Simulation summary

Q: What does r2SCAN+rVV10 give for a gain peak (mostly the antisymmetric C-H stretch of CH3 bonded to N) in the infrared difference spectrum (after less before, reacting groups only, field normal to the surface, 20 cm-1 line width) of the step O-H* + SiMe3(NMe2) → O-SiMe2(NMe2)* + CH4 on amorphous SiO2 surface with 4.1 OH groups per nm² (lateral cell size 1.5 nm²) (remark: not checked against measurements; one small patch, and a learned potential made the glass; noisy force constants; the product may have lower forms)?
A: The integrated absorption intensity A gained per cell, as for one IR line of equal height is 9.6 km/mol.